formula, symmetry, theory, computed electronic band gap [eV]
tetragonal SrS₃, P4̄2₁m, hybrid DFT (HSE06), 2.6
Cd4Te2SeS, I-42m, hybrid DFT (HSE06), 1.3
tetragonal BaZnAsF, P4/nmm, hybrid DFT (HSE06), 1.0
monoclinic ScSe₂, C2/m, DD-RSH-CAM with spin-orbit coupling, 1.1
trigonal SrAs₂O₆, P3̄1m, hybrid DFT (HSE06), 5.6
Y2Ge2O7, P43212, hybrid DFT (HSE06), 5.8
ZnIn2GeN4, I-42m, hybrid DFT (HSE06), 1.5
monoclinic Be₂Sn₂AsP₃, C2, hybrid DFT (HSE06), 1.5
monoclinic In₃AlN₄, Cm, hybrid DFT (HSE06), 1.4
CsCl-type TiBe, -, DFT (r2SCAN), 0.0
tetragonal MgCdZn₂S₄, I4̄2m, DFT (r2SCAN), 2.6
monoclinic LaB₃O₆, P2₁/c, DFT (r2SCAN), 5.0
trigonal SrMg₂O₃, P3̄m1, DD-r2SCANH with spin-orbit coupling, 6.3
triclinic TaNbTe₄, P1, r2SCAN+rVV10, 0.0
orthorhombic MgZnS₂, Pna2₁, DFT (r2SCAN), 3.5
rhombohedral Ga₃O₃(PO₄), R3m, hybrid DFT (HSE06), 5.4
orthorhombic Hf₃NiC, Cmcm, DFT (r2SCAN), 0.0
tetragonal YMnSi, P4/nmm, DFT (r2SCAN), 0.0
rhombohedral TiNbC₂, R3̄m, DFT (r2SCAN), 0.0
monazite-type ThSiO₄, -, DD-r2SCANH with spin-orbit coupling, 8.3
YBiTe3, R3m, hybrid DFT (HSE06), 1.4
CuGeAs2, I-42d, DFT (r2SCAN), 0.0
tetragonal La₂Pd₄Ge₃As, P4mm, DFT (r2SCAN), 0.0
InGa2N3, Cmc21, hybrid DFT (HSE06), 2.2
tetragonal TaBO₄, I4₁/amd, evGW0, 5.9
orthorhombic Ba₂CaP₂, Cmcm, hybrid DFT (HSE06), 1.4
monoclinic ScO₂, C2/m, DD-RSH-CAM, 6.7
triclinic In(SeO₃)(OH), P1̄, hybrid DFT (HSE06), 5.2
Na2Cd3F8, R-3m, hybrid DFT (HSE06), 5.7
HfTaN3, Pnma, hybrid DFT (HSE06), 0.5
tetragonal Mo₄FeB₃, I4/mcm, DFT (r2SCAN), 0.0
double perovskite Ca₃TeO₆, -, hybrid DFT (HSE06), 5.5